First-principles data

Calculations on the Zn_La defect in A-lanthanum oxide (charge +1, spin 1, about Cs symmetry, nucleus: La with 7 O at 2.34 to 2.79 Å, 2.79 Å from the atom with the most spin, mean of 2 alike) with r2SCAN on HSE06 geometries (remark: a lower, rearranged state exists; the isotropic part lacks core polarization) yield an isotropic ¹³⁹La hyperfine coupling a of -6.16 MHz and an axial ¹³⁹La hyperfine coupling b (A∥ = a + 2b) of -0.67 MHz.